DFT results

triclinic C$_{15}$H$_{15}$NO$_6$S in P-1 | r²SCAN+rVV10 | EFG V$_{zz}$ (N): -6.87 ×10²¹ V/m² | asymmetry parameter η of the N EFG tensor: 0.37 | N quadrupolar coupling constant C$_Q$ (absolute value): 3.40 MHz | highest zero-field quadrupole resonance frequency of the N nuclei: 2.86 MHz | EFG V$_{zz}$ (S): 8.90 ×10²¹ V/m² | asymmetry parameter η of the S EFG tensor: 0.17
orthorhombic Ti$_4$Ta$_2$Ge$_5$ in Ibam | DFT (r2SCAN) | EFG V$_{zz}$ (Ta): -20.4 ×10²¹ V/m² | asymmetry parameter η of the Ta EFG tensor: 0.74 | Ta quadrupolar coupling constant C$_Q$ (absolute value): 1560 MHz | highest zero-field quadrupole resonance frequency of the Ta nuclei: 315 MHz
monoclinic Eu$_2$Fe$_2$Ge$_2$C in C2/m | DFT (r2SCAN) | EFG V$_{zz}$ (Eu): -4.16 ×10²¹ V/m² | asymmetry parameter η of the Eu EFG tensor: 0.47 | Eu quadrupolar coupling constant C$_Q$ (absolute value): 90.8 MHz | highest zero-field quadrupole resonance frequency of the Eu nuclei: 26.2 MHz | EFG V$_{zz}$ (Fe): -5.43 ×10²¹ V/m² | asymmetry parameter η of the Fe EFG tensor: 0.29
rhombohedral SrAg$_2$Au in R3m | DFT (r2SCAN) | EFG V$_{zz}$ (Sr): -3.25 ×10²¹ V/m² | asymmetry parameter η of the Sr EFG tensor: 0.00 | Sr quadrupolar coupling constant C$_Q$ (absolute value): 24.0 MHz | highest zero-field quadrupole resonance frequency of the Sr nuclei: 4.00 MHz
Ag2CdSnSe3S in Cm | r²SCAN+rVV10 | EFG V$_{zz}$ (S): 10.7 ×10²¹ V/m² | asymmetry parameter η of the S EFG tensor: 0.42 | S quadrupolar coupling constant C$_Q$ (absolute value): 18.0 MHz | highest zero-field quadrupole resonance frequency of the S nuclei: 9.25 MHz
cubic Fr$_2$CoF$_6$ in Fm-3m | r²SCAN+U | EFG V$_{zz}$ (F): 18.0 ×10²¹ V/m² | asymmetry parameter η of the F EFG tensor: 0.15
tetragonal HfTaAl$_6$ in P4/mmm | DFT (r2SCAN) | EFG V$_{zz}$ (Hf): -9.97 ×10²¹ V/m² | asymmetry parameter η of the Hf EFG tensor: 0.00 | Hf quadrupolar coupling constant C$_Q$ (absolute value): 813 MHz | highest zero-field quadrupole resonance frequency of the Hf nuclei: 174 MHz | EFG V$_{zz}$ (Ta): -23.5 ×10²¹ V/m² | asymmetry parameter η of the Ta EFG tensor: 0.00
monoclinic CsKNa$_2$I$_4$ in P2/m | r²SCAN+rVV10 | EFG V$_{zz}$ (Cs): -4.43 ×10²¹ V/m² | asymmetry parameter η of the Cs EFG tensor: 0.58 | Cs quadrupolar coupling constant C$_Q$ (absolute value): 0.368 MHz | highest zero-field quadrupole resonance frequency of the Cs nuclei: 0.076 MHz | EFG V$_{zz}$ (K): -0.86 ×10²¹ V/m² | asymmetry parameter η of the K EFG tensor: 0.33
CsSrTiI6 in P1 | r²SCAN+U+rVV10 | EFG V$_{zz}$ (Cs): 4.73 ×10²¹ V/m² | asymmetry parameter η of the Cs EFG tensor: 0.12 | Cs quadrupolar coupling constant C$_Q$ (absolute value): 0.392 MHz | highest zero-field quadrupole resonance frequency of the Cs nuclei: 0.084 MHz | EFG V$_{zz}$ (Sr): 1.85 ×10²¹ V/m² | asymmetry parameter η of the Sr EFG tensor: 0.26
rhombohedral NaTlBr$_2$ in R-3m | r²SCAN+rVV10 | EFG V$_{zz}$ (Na): 0.134 ×10²¹ V/m² | asymmetry parameter η of the Na EFG tensor: 0.00 | Na quadrupolar coupling constant C$_Q$ (absolute value): 0.337 MHz | highest zero-field quadrupole resonance frequency of the Na nuclei: 0.169 MHz | EFG V$_{zz}$ (Tl): -5.14 ×10²¹ V/m² | asymmetry parameter η of the Tl EFG tensor: 0.00
tetragonal ScZrN$_2$ in P4/mmm | DFT (r2SCAN) | EFG V$_{zz}$ (Sc): 0.05 ×10²¹ V/m² | asymmetry parameter η of the Sc EFG tensor: 0.00 | Sc quadrupolar coupling constant C$_Q$ (absolute value): 0.241 MHz | highest zero-field quadrupole resonance frequency of the Sc nuclei: 0.052 MHz | EFG V$_{zz}$ (Zr): -0.85 ×10²¹ V/m² | asymmetry parameter η of the Zr EFG tensor: 0.00
tetragonal Sc$_2$CrAlC in P4/mmm | DFT (r2SCAN) | EFG V$_{zz}$ (C): -1.17 ×10²¹ V/m² | asymmetry parameter η of the C EFG tensor: 0.00
rhombohedral Sc$_2$PS in R-3m | DFT (r2SCAN) | EFG V$_{zz}$ (Sc): 0.20 ×10²¹ V/m² | asymmetry parameter η of the Sc EFG tensor: 0.00 | Sc quadrupolar coupling constant C$_Q$ (absolute value): 1.05 MHz | highest zero-field quadrupole resonance frequency of the Sc nuclei: 0.225 MHz | EFG V$_{zz}$ (P): 0.19 ×10²¹ V/m² | asymmetry parameter η of the P EFG tensor: 0.00
orthorhombic Au$_4$InSnBi$_2$ in Imma | DFT (r2SCAN) | EFG V$_{zz}$ (In): -2.83 ×10²¹ V/m² | asymmetry parameter η of the In EFG tensor: 0.50 | In quadrupolar coupling constant C$_Q$ (absolute value): 52.7 MHz | highest zero-field quadrupole resonance frequency of the In nuclei: 8.61 MHz | EFG V$_{zz}$ (Sn): -5.27 ×10²¹ V/m² | asymmetry parameter η of the Sn EFG tensor: 0.05
K2Co3F8 in C2/m | r²SCAN+U | EFG V$_{zz}$ (K): -2.27 ×10²¹ V/m² | asymmetry parameter η of the K EFG tensor: 0.52 | K quadrupolar coupling constant C$_Q$ (absolute value): 3.31 MHz | highest zero-field quadrupole resonance frequency of the K nuclei: 1.73 MHz
orthorhombic AcPt$_2$Pb in Pmma | DFT (r2SCAN) | EFG V$_{zz}$ (Ac): -14.0 ×10²¹ V/m² | asymmetry parameter η of the Ac EFG tensor: 0.78 | EFG V$_{zz}$ (Pb): -29.8 ×10²¹ V/m² | asymmetry parameter η of the Pb EFG tensor: 0.86
tetragonal La$_2$Ag$_4$Zn$_3$Al in P-4m2 | DFT (r2SCAN) | EFG V$_{zz}$ (La): 4.75 ×10²¹ V/m² | asymmetry parameter η of the La EFG tensor: 0.63 | La quadrupolar coupling constant C$_Q$ (absolute value): 23.6 MHz | highest zero-field quadrupole resonance frequency of the La nuclei: 4.85 MHz | EFG V$_{zz}$ (Al): -1.36 ×10²¹ V/m² | asymmetry parameter η of the Al EFG tensor: 0.00
RaInSb in Pnma | r²SCAN+rVV10 | EFG V$_{zz}$ (Ra): 14.7 ×10²¹ V/m² | asymmetry parameter η of the Ra EFG tensor: 0.11 | EFG V$_{zz}$ (In): 8.68 ×10²¹ V/m² | asymmetry parameter η of the In EFG tensor: 0.17 | In quadrupolar coupling constant C$_Q$ (absolute value): 162 MHz | highest zero-field quadrupole resonance frequency of the In nuclei: 26.9 MHz
Zr3Ni8Al in R3m | DFT (r2SCAN) | EFG V$_{zz}$ (Al): -0.09 ×10²¹ V/m² | asymmetry parameter η of the Al EFG tensor: 0.00 | Al quadrupolar coupling constant C$_Q$ (absolute value): 0.331 MHz | highest zero-field quadrupole resonance frequency of the Al nuclei: 0.099 MHz
Cs2ScInI6 in Fm-3m | r²SCAN+rVV10 | EFG V$_{zz}$ (Cs): 0.00 ×10²¹ V/m² | EFG V$_{zz}$ (Sc): 0.00 ×10²¹ V/m² | EFG V$_{zz}$ (In): 0.00 ×10²¹ V/m² | EFG V$_{zz}$ (I): 23.5 ×10²¹ V/m² | asymmetry parameter η of the I EFG tensor: 0.00 | I quadrupolar coupling constant C$_Q$ (absolute value): 391 MHz
monoclinic Rb$_2$PbGe$_2$S$_6$ in C2/c | r²SCAN+rVV10 | EFG V$_{zz}$ (Ge): 7.21 ×10²¹ V/m² | asymmetry parameter η of the Ge EFG tensor: 0.86 | Ge quadrupolar coupling constant C$_Q$ (absolute value): 34.2 MHz | highest zero-field quadrupole resonance frequency of the Ge nuclei: 5.34 MHz
tetragonal La$_2$Au$_4$InSn$_3$ in P-4m2 | DFT (r2SCAN) | EFG V$_{zz}$ (La): 4.48 ×10²¹ V/m² | asymmetry parameter η of the La EFG tensor: 0.44 | La quadrupolar coupling constant C$_Q$ (absolute value): 22.3 MHz | highest zero-field quadrupole resonance frequency of the La nuclei: 4.68 MHz | EFG V$_{zz}$ (In): -9.71 ×10²¹ V/m² | asymmetry parameter η of the In EFG tensor: 0.00
monoclinic LiUF$_4$ in C2/c | r²SCAN+U | EFG V$_{zz}$ (Li): 0.072 ×10²¹ V/m² | asymmetry parameter η of the Li EFG tensor: 0.74 | Li quadrupolar coupling constant C$_Q$ (absolute value): 0.069 MHz | highest zero-field quadrupole resonance frequency of the Li nuclei: 0.038 MHz
rhombohedral ScHf$_3$Mo$_8$ in R3m | DFT (r2SCAN) | EFG V$_{zz}$ (Sc): 0.05 ×10²¹ V/m² | asymmetry parameter η of the Sc EFG tensor: 0.00 | Sc quadrupolar coupling constant C$_Q$ (absolute value): 0.241 MHz | highest zero-field quadrupole resonance frequency of the Sc nuclei: 0.052 MHz